Simulation summary

compound	space group	system	experiment	method	remark	result
free-standing (01-11) film of 3 cation layers cut from hexagonal (P-3m1) La2O3	-	Miller indices referred to a 3.9 × 3.9 × 6.1 Å cell, clean surface	-	HSE06 on r2SCAN+rVV10 geometries	not checked against measurements	surface energy γ (mean of both faces) 0.69 J m⁻²; energy relative to the bulk hexagonal (P-3m1) phase 393.7 meV per cation; absolute value of the vacuum-level discontinuity across the film 0.00 eV
a free-standing (001) film of 6 cation layers cut from tetragonal (P42/nmc) HfO2	-	indexed on a 3.6 × 3.6 × 5.2 Å cell, with 2 HCl taken up on each face per 25 Å² cell	-	r2SCAN on r2SCAN+rVV10 geometries	not checked against measurements	surface energy γ (mean of both faces, relative to the crystal and free HCl at 0 K) -0.13 J m⁻²; E_rel w.r.t. monoclinic P21/c bulk and HCl(g) at 0 K 113.9 meV per cation; bulk energy of the parent phase with respect to monoclinic P21/c bulk 147.5 meV per cation; ΔE per adsorbed HCl with respect to the clean film (negative when adsorption is favored) -1.279 eV
free-standing (112)-oriented anatase TiO2 film (I41/amd, 6 cation layers thick)	-	with 1 × (3 O → 2 N) substitution on each surface per 29 Å² cell	-	r2SCAN on r2SCAN+rVV10 geometries	not checked against measurements	surface energy γ (mean of both faces, relative to the crystal and free NH3 and H2O at 0 K) 3.79 J m⁻²; total energy change from the clean film per replacement of 3 O by 2 N, with NH3 uptake and H2O release (exothermic if negative) 5.096 eV; absolute value of the vacuum-level discontinuity across the film 0.00 eV
free-standing (010) slab of polar orthorhombic (Pca21) Hf0.5Zr0.5O2 with 6 cation layers	-	polar c axis, alternating Hf and Zr planes, 2 O adsorbed as peroxide on each surface per 27 Å² cell	-	r2SCAN+rVV10	not checked against measurements	surface energy γ (mean of both faces, relative to the crystal and free O2 at 0 K) 2.27 J m⁻²; E_rel w.r.t. monoclinic P21/c bulk and O2(g) at 0 K 666.7 meV per cation; bulk energy of the parent phase with respect to monoclinic P21/c bulk 38.7 meV per cation; energy to add oxygen from O2 to the adsorbate-free film as peroxide, per added atom (negative if downhill) 0.059 eV; absolute value of the vacuum-level discontinuity across the film 0.01 eV; ionisation energy change ΔIE from the bare film (bulk band-edge reference, two-face average) 1.69 eV
isolated slab of 3 cation layers cleaved from bulk α-Ga2O3 (corundum, R-3c) along the (11-20) plane	-	Miller indices referred to a 5.0 × 5.0 × 13.4 Å cell, clean surface	-	LDA on r2SCAN+rVV10 geometries	not checked against measurements; it may have no barrier to the lower form; only metastable	surface energy γ (mean of both faces) 1.78 J m⁻²; energy relative to the bulk β (C2/m) phase 710.1 meV per cation; absolute value of the vacuum-level discontinuity across the film 0.00 eV
Mo3Al(110) slab	Pm-3n	outer planes as cut: Mo2/Al2/Mo2/Mo2 at depths of 0.0/0.9/1.8/2.6 Å	-	rev-vdW-DF2	not checked against measurements	surface energy γ (at mid-range chemical potentials) 2.91 J m⁻²; surface energy γ (Al-poor limit) 2.96 J m⁻²; surface energy γ (Al-rich limit) 2.87 J m⁻²
substrate-free film comprising 4 (111) cation planes of the cubic ZrO2 crystal (P-43m)	-	no adsorbates, symmetry imposed	-	LDA on r2SCAN+rVV10 geometries	not checked against measurements; keeps its phase only while its symmetry is held	surface energy γ (mean of both faces) 1.36 J m⁻²; E_rel (reference: bulk monoclinic P21/c) 545.1 meV per cation; absolute value of the vacuum-level discontinuity across the film 0.06 eV
Pd2Si	P-62m	(10-10) surface, outer planes as cut: Si/Pd/Pd/Si at depths of 0.0/0.3/1.5/1.9 Å	-	rev-vdW-DF2	not checked against measurements	surface energy γ (at mid-range chemical potentials) 2.12 J m⁻²; surface energy γ (Si-poor limit) 2.34 J m⁻²; surface energy γ (Si-rich limit) 1.89 J m⁻²
6-cation-layer free-standing (0001) slab of hexagonal wurtzite ZnO (P63mc)	-	cell: 2×2, cell area: 36 Å², adsorbates per cell: 2 × (Cl⁻ on positive face + H⁺ on negative face)	-	PBEsol on r2SCAN+rVV10 geometries	not checked against measurements	surface energy γ (mean of both faces, relative to the crystal and free HCl at 0 K) 0.10 J m⁻²; energy above the bulk hexagonal wurtzite phase (P63mc) plus free HCl at 0 K 19.8 meV per cation
(100)-cut slab of θ-Al2O3 (C2/m) with 5 cationic layers and vacuum on both sides	-	Miller indices referred to a 11.8 × 2.9 × 5.6 Å cell, clean surface	-	r2SCAN+rVV10	not checked against measurements	surface energy γ (mean of both faces) 1.34 J m⁻²; energy relative to the bulk α (corundum, R-3c) phase 350.0 meV per cation; energy of the crystal that it was cut from relative to the bulk α (corundum, R-3c) phase 76.9 meV per cation; absolute value of the vacuum-level discontinuity across the film 2.62 eV
Cu(354) slab	Fm-3m	off-cut from (111), not reconstructed	Cu (Fm-3m): mean surface energy = 1.65 J/m² (solid-vapor)	LDA on rescaled PBEsol geometries	not checked against measurements	surface energy γ 1.98 J m⁻²
free-standing (100) film of 3 cation layers cut from body-centred tetragonal (P42/mnm) AlN	-	Miller indices referred to a 5.3 × 5.3 × 3.1 Å cell, clean surface	-	LDA on r2SCAN+rVV10 geometries	not checked against measurements	surface energy γ (mean of both faces) 1.73 J m⁻²; ΔE vs. bulk WZ (P63mc) 669.8 meV per cation; energy of the crystal that it was cut from relative to the bulk wurtzite (P63mc) phase 81.2 meV per cation; absolute value of the vacuum-level discontinuity across the film 0.00 eV